Simulation summary

- cubic CdF3In [Pm-3m], on the lattice of InZnF3: evGW@r2SCAN calculated lowest direct bandgap 5.662 eV
- PtB [P63/mmc]: r²SCAN E_form 0.07 eV/atom
- orthorhombic CaGa2In [Cmcm]: SevenNet-0 (machine-learned potential) bulk modulus B 40 GPa
- tetragonal Ba4BiOSb [I4mm]: r2SCAN0+SOC calculated lowest direct bandgap 1.582 eV
- hexagonal GaInO3: r2SCAN+D3(BJ) E_form -2.04 eV/atom
- cubic GeIrLiZr [F-43m]: HSE06 conduction-band effective mass 0.48 m_0
- tetragonal LaOSe2Te [P4/nmm]: PBEsol+SOC near-Fermi-level density of states (DOS, window half-width ≈ 0.2 eV) 0.160 states/eV per atom
- hexagonal CsRbS4Sc2 [P-6m2]: r²SCAN atomic volume 25.1 Å³/atom